First-principles data

Sr2Mg3CdSb2Bi2 (Cm, #8) was studied in AM05 (remark: doubtful: it includes the strain energy of another functional's geometry), where its energy of mixing from SrMg2SbBi and SrCd2SbBi in the P3m1 structure equals -3.391 meV/atom.